First-principles data

- Sn2Pb2S3Te, sheet: rev-vdW-DF2 ΔHf -0.4 eV/atom
- lutetium orthoniobate in P-4m2, No. 115: DFT-PBE ΔHf -2.9 eV/atom
- V₃GeS₄O in P-6m2, No. 187: DFT-PBEsol (remark: doubtful: it includes the strain energy of another functional's geometry) ΔHf -0.6 eV/atom
- ordered Mg₀.₂₅Zn₀.₇₅Se in P3m1, No. 156: DFT-PBEsol ΔHf -0.8 eV/atom
- Nd2Se3 in P-3m1: SevenNet-0 (machine-learned potential) ΔHf -1.8 eV/atom [experimental value: Nd2Se3 (I-43d): formation enthalpy -225 kcal/mol (298 K)]
- BaSrZrHfO6 in F-43m: DFT-PBE ΔHf -3.4 eV/atom
- CdMnS₂ in P3m1, No. 156: DFT (LDA) (remark: not the ground state) ΔHf -0.6 eV/atom
- InGaAlP₃ in P3m1, No. 156: PET-MAD-S 1.6 (machine-learned potential) ΔHf -0.5 eV/atom